(100)-oriented Ru2YSi2 surface (I4/mmm), 8.3-Å-thick slab by DFT (PBEsol) -> surface energy γ 2.48 J/m^2
GaS, neutral Ga vacancy (VGa) in a sheet, supercell size: 36 atoms by DFT (PBE) (remark: doubtful) -> IP 6.15 eV
AlMn2Sb (P21) by MACE-MPA-0 (machine-learned potential) -> volume per atom 15.2 Å³/atom
AlB2N2P (Cm), neutral P vacancy (VP), 36-atom cell, μi = μi(pure element) by r2SCAN+D3(BJ) -> energy of formation 3.32 eV
PtSnS4 (C2/m) by DFT (PBE) -> conduction-band effective mass 0.40 m₀
(110)-oriented SnCuAu2 surface (P4mm), 7.5-Å-thick slab by r2SCAN meta-GGA (remark: doubtful: it includes the strain energy of another functional's geometry) -> surface energy γ 0.52 J/m^2
(001)-oriented FeSi-type OsSi surface (P213), 9.5-Å-thick slab by DFT (PBEsol) -> average nearest-neighbor distance 2.370 Å, vertical distance between the film's topmost and bottommost nuclei 8.264 Å, shortest interatomic distance d_min 2.289 Å
hexagonal La2O3 (P-3m1), (0001) surface, 12.1 Å film by r2SCAN+rVV10 -> IP 5.75 eV
(001)-oriented Fe2MoB4 surface (Immm), 18.8-Å-thick slab by r2SCAN meta-GGA -> magnetization M 0.37 μ_B/atom
(110)-oriented zinc-blende CdSe surface, 12.9-Å-thick slab by DFT (PBEsol) -> surface energy γ 0.34 J/m^2
HfSSe (P21/m), Cl substituting for S (ClS), 1/8 substitution by PET-MAD-S 1.6+D3(BJ) (machine-learned potential) -> substitutional energy -0.48 eV
CaCsCl3 (Cmmm), Cd substituting for Ca (CdCa), biaxially strained by -1.5% in the ordered crystal's own (110) plane, 1 out of 6 by HSE06+D3(BJ)-ATM -> theoretical maximum bandgap in the neighbourhood of the Fermi energy 5.786 eV, theoretical electronic gap between occupied and empty levels 5.786 eV
(110)-oriented SnCs2Br2I4 surface (Imm2), 13.2-Å-thick slab by DFT (PBEsol) -> IP 5.69 eV
Zr2Hf2N3 (R3m) by DFT (PBEsol) (remark: doubtful) -> density of states within about 0.4 eV of the Fermi energy 0.434 states/eV per atom
Ge3SSeTe (Cm), Li substituting for Ge (LiGe) (next to 3 Se and 3 Te), -1.5% (11-20) epitaxial strain, dopant fraction 1/12 by DFT (PBE) -> substitutional energy -1.40 eV
Nb4Hf2B2C3 (C2) by PET-OMat-S (machine-learned potential) -> ΔHf -0.67 eV/atom